aqueous cleavage of the Si-H bond of Si(OSiH3)(SiH3)(OH)-H (a cluster model of silicon with oxygen) by water, associative pathway in pure water, 3 extra explicit H2O by PBE0-D3(BJ)/SMD//B3LYP-D4 (remark: this method missed its lab check) -> Gibbs free energy barrier at 25 °C (largest rise from the reactants or any preceding minimum) 80.9 kJ mol⁻¹, log₁₀(k_TST/s⁻¹) per bond (pure H₂O, 25 °C) -1.4
aqueous cleavage of the Si-Sb bond of SiH2(OH)-SbH2 (a cluster model of antimony-doped silicon) by OH⁻, 3 additional explicit H₂O, etchant at 1 mol L⁻¹, alternative pathway (direct, no adduct) rather than the lowest found by LC-ωPBE-D3(BJ)/SMD//B3LYP-D4 (remark: this method missed its lab check) -> Gibbs free energy barrier at 25 °C (largest rise from the reactants or any preceding minimum) 63.5 kJ mol⁻¹